Calculated properties

crystal & space group & system & theory & remark & result \\
\hline
cubic lanthanum oxide & Ia-3 & argon interstitial, best-case growth conditions for incorporation, μ_Ar = 0 eV with the elemental standard state as zero & r²SCAN with HSE06 band edges & a lower state may be missing; not checked against measurements & formation energy at the VBM for charge state +1 2.53 eV; formation energy at the VBM for charge state 0 2.82 eV; formation energy at the VBM for charge state -1 7.28 eV; formation energy at the VBM for charge state -2 12.65 eV; formation energy with the Fermi level at midgap 2.82 eV \\
amorphous In-Zn oxide (In:Zn = 1:5) & - & O atom (bonded to 1 In and 3 Zn at 1.95 to 2.05 Å), defect-free, quenched sample 6 & r²SCAN with semicore states & such values missed their lab check; a learned potential made the glass & ¹⁷O QCC (C_Q) -3.49 MHz \\
reaction Co(CH2CHCH2)(CO)3(g) + 2 SiH3CH3(g) → CoSi2(s) + 5/2 C2H4(g) + 3 CO(g) + 7/2 H2(g) & - & - & r²SCAN+rVV10//rev-vdW-DF2 & this method missed its lab check, putting depositions too far uphill & electronic contribution to the reaction energy 3.18 eV; Gibbs free energy of reaction at 200 °C and 1 bar partial pressure of each gas -0.85 eV; Gibbs free energy of reaction at 300 °C and 1 bar partial pressure of each gas -1.60 eV; Gibbs free energy of reaction at 400 °C and 1 bar partial pressure of each gas -2.34 eV \\
reactant-side complex (gas-phase ligand exchange, Zr(CH$_3$)$_2$Cl$_2$ + Al(CH$_3$)$_3$ → Zr(CH$_3$)$_3$Cl + Al(CH$_3$)$_2$Cl) & - & S = 0 & ωB97X-D3(BJ) & - & entropy relative to the separated reactants at 298 K and 1 bar -216.7 J/(mol K); zirconium–aluminum interatomic distance for the additional bond joining the reactants 2.66 Å; Zr-Al Mayer bond order (extra bond between the reactants) 0.27; zirconium–carbon interatomic distance for the additional bond joining the reactants 2.61 Å; Zr-C Mayer bond order (extra bond between the reactants) 0.36; carbon–aluminum interatomic distance for the additional bond joining the reactants 2.02 Å \\
alpha-alumina & R-3c & substitutional iridium on the aluminum site, charge -2, spin 1, about C3 symmetry, nucleus: O with 4 Al at 1.84 to 2.00 Å, 4.87 Å from the atom with the most spin, mean of 3 alike & r²SCAN on HSE06 geometries & this charge is never the stable one; in a test radical the isotropic part was over 25% off the all-electron value & isotropic hyperfine parameter a for ¹⁷O -1.96 MHz; uniaxial hyperfine constant b of the oxygen-17 nucleus (A∥ = a + 2b) -0.36 MHz \\
hafnon (hafnium silicate) & - & titanium–hydrogen complex ($\mathrm{Ti_{Hf}}$–$\mathrm{H_{i}}$), charge 0, spin 1/2, about C1 symmetry, nucleus: Si with 4 O at 1.60 to 1.69 Å, 3.86 Å from the atom with the most spin & DD-PBE0 on HSE06 geometries & - & N↑ − N↓ in the atom's Voronoi cell 0.000 electrons \\
gaseous WCl5(NEt2) & - & name: pentachloro(diethylamido)tungsten & binary-encounter-Bethe (BEB) theory on Hartree-Fock orbitals with an ωB97M-V threshold & not checked against measurements & electron-impact ionization rate constant (Maxwellian EEDF, T$_e$ = 2 eV) 4.7e-16 m³/s; electron-impact ionization rate constant (Maxwellian EEDF, T$_e$ = 3 eV) 4.6e-15 m³/s; electron-impact ionization rate constant (Maxwellian EEDF, T$_e$ = 5 eV) 3.4e-14 m³/s; electron-impact ionization rate constant (Maxwellian EEDF, T$_e$ = 10 eV) 2e-13 m³/s \\
baddeleyite (zirconia) & - & substitutional lead on the zirconium site, spin state with total moment 0 μB for defect charge 0 and 1 μB for defect charge -1 & HISS & one charge is never the lowest (negative U); the host also self-traps holes; such values missed their lab check & FWHM at 0 K of the luminescence from hole capture by a centre of charge -1 0.62 eV \\
polar orthorhombic ZrO$_2$ (space group 29) with cation-site Al at 12.5% and compensating O vacancies on 3.12% of the O sublattice & - & epitaxially strained to the (001) plane of the polar phase at 0% biaxial strain, in its own lowest-energy orientation, single Zr$_{28}$Al$_4$O$_{62}$ SQS & HSE06 on r²SCAN+rVV10 geometries & not checked against measurements; the best-oriented polar phase is strongly distorted & computed bandgap (counting any defect levels) 5.37 eV \\
hafnium nitride & Fm-3m & Ar bound to the N vacancy, Ar surrounded by 6 Hf and 12 N, including the cost of creating the vacancy, relative to gas-phase Ar and pure elemental N & RPBE on rescaled r²SCAN geometries & not checked against measurements & heat of solution without zero-point correction 12.67 eV; solution energy including r2SCAN zero-point energy 12.71 eV \\
interstitial H at the (100) twin boundary in monoclinic HfO2 & - & charge +1e, solute coverage 1/1.10 nm⁻² & DD-PBE0 & not checked against measurements; no finite-size charge correction & ΔE$_{seg}$ for the preferred segregation site, vs an interstitial site in bulk HfO$_2$ (<0 = bound) -0.03 eV \\
Ir(CH$_2$CHCHCH$_2$)* → Ir* + CH$_2$CHCHCH$_2$* on the Ir(100) surface & - & - & harmonic transition-state theory on optB88-vdW//rev-vdW-DF2 & the same calculation in rev-vdW-DF2 missed its lab check on barriers & log10 of the forward rate constant in s⁻¹ at 200 °C 2.9; log10 of the forward rate constant in s⁻¹ at 300 °C 4.6; log10 of the forward rate constant in s⁻¹ at 400 °C 5.9; log10 k$_b$ (s⁻¹ per site, unit coverages) at 300 °C 3.9 \\